Calculated properties

Formula & Space group & Theory & Result \\
\hline
Cu3PTe4 & Pmn2_1, orthorhombic & r²SCAN+rVV10 & Cu 3d partial density of states at the Fermi level per eV per Cu atom 0.059; P 3p partial density of states at the Fermi level per eV per P atom 0.021; Te 5s partial density of states at the Fermi level per eV per Te atom 0.005; Te 5p partial density of states at the Fermi level per eV per Te atom 0.15 \\
ZrRhP & Pnma, orthorhombic & DFT (r2SCAN) & Zr 4d partial density of states at the Fermi level per eV per Zr atom 0.096; Rh 4d partial density of states at the Fermi level per eV per Rh atom 0.097; P 3p partial density of states at the Fermi level per eV per P atom 0.027 \\
SrRhIr2Ga4 & R-3m, rhombohedral & DFT (r2SCAN) & Sr 4d partial density of states at the Fermi level per eV per Sr atom 0.68; Rh 4d partial density of states at the Fermi level per eV per Rh atom 0.48; Ir 5d partial density of states at the Fermi level per eV per Ir atom 0.52; Ga 4s partial density of states at the Fermi level per eV per Ga atom 0.033; Ga 4p partial density of states at the Fermi level per eV per Ga atom 0.21 \\
Li5MnI8 & Cmmm, orthorhombic & r²SCAN+U+rVV10 & Mn 3d partial density of states at the Fermi level per eV per Mn atom 0.35; I 5p partial density of states at the Fermi level per eV per I atom 0.45 \\